Calculated properties

Crystal, System, Method, Remark, Result
the gas-phase protolysis ZrF4 + N2H4 → Zr(NH2NH)F3 + HF, -, ωB97M-V//ωB97X-D3(BJ), this method missed its lab check on activation energies; the saddle lies below the separated products, ΔH‡(298 K) relative to separated reactants on the singlet surface 33.0 kJ mol⁻¹
reaction TiBr4(g) + Si2H6(g) → Ti(SiH3)Br3(g) + SiH3Br(g), -, ωB97M-V//ωB97X-D3(BJ), not checked against measurements, ΔH‡(298 K) relative to separated reactants on the singlet surface 157.7 kJ mol⁻¹
gas-phase reaction SiH3(StBu) → SiH3(SH) + Me2C=CH2, -, ωB97M-V//PBE0-D3(BJ), not checked against measurements, enthalpy of activation at 298 K (one step) 223.1 kJ mol⁻¹; one-step Gibbs energy of the transition state relative to the reactants at 298 K and 1 bar 218 kJ mol⁻¹; one-step Gibbs energy of the transition state relative to the reactants at 500 K and 1 bar 215 kJ mol⁻¹; one-step Gibbs energy of the transition state relative to the reactants at 700 K and 1 bar 213 kJ mol⁻¹
gas-phase reaction InH3 + H2S → InH2(SH) + H2, -, PBE0-D3(BJ), not checked against measurements; the barrier from the reactants' complex may be much higher, "H_TS − ΣH(separated reactants) at 298 K, one step 15.6 kJ mol⁻¹; entropic term ΔS‡ of the one-step barrier at 298 K and 1 bar, measured from separated reactants -127 J/(mol K)"
gas-phase reaction RuCp(dmpd) + NH3 → RuCp(NH2) + Hdmpd, "dmpd: 2,4-dimethylpentadienyl", PBE0-D3(BJ), not checked against measurements; the saddle lies below the separated products; the barrier from the reactants' complex may be much higher, "H_TS − ΣH(separated reactants) at 298 K, one step 86.1 kJ mol⁻¹; entropic term ΔS‡ of the one-step barrier at 298 K and 1 bar, measured from separated reactants -160 J/(mol K)"
oxidative addition Co(CH2CHCH2)(CO)2(g) + H2O(g) → CoH(CH2CHCH2)(OH)(CO)2(g), -, r2SCAN-D4//ωB97X-D3(BJ), the same calculation in ωB97M-V missed its lab check on activation energies, ΔH‡(298 K) relative to separated reactants on the singlet surface 123.8 kJ mol⁻¹
the gas-phase reaction Sb(NMe2)3 + HF → SbF(NMe2)2 + HNMe2, -, r2SCAN-D4//PBE0-D3(BJ), not checked against measurements; the reactants first form a complex; the barrier from the reactants' complex may be much higher, "H_TS − ΣH(separated reactants) at 298 K, one step -55.4 kJ mol⁻¹"
gas-phase reaction ZnH(OEt) → Zn + EtOH, -, ωB97M(2)//PBE0-D3(BJ), not checked against measurements, enthalpy of activation at 298 K (one step) 269.0 kJ mol⁻¹